optB88-vdW predicts that the point defect I(Se) in MgAl2Se4 in I-4, no. 82 (1 in every 20 substituted) (remark: doubtful: it includes the strain energy of another functional's geometry) has a substitutional energy of 2.1 eV.
HSE12+SOC gives the (100) surface of CdTe in P42/mnm (11.9 Å film) an EA of 3.7 eV. In experiments on CdTe (F-43m), the electron affinity is 4.5 eV (300 K).